DFT results

Ge, complex of substitutional As and substitutional C (As<sub>Ge</sub>–C<sub>Ge</sub>), at the measured lattice, charge -1, C3v symmetry by r²SCAN (remark: the cell may be too small; may depend on the cell's size and k-points) → ⟨d(C–Ge)⟩ over 3 Ge neighbors of the defect C 1.959 Å, total spin magnetic moment 0 μ_B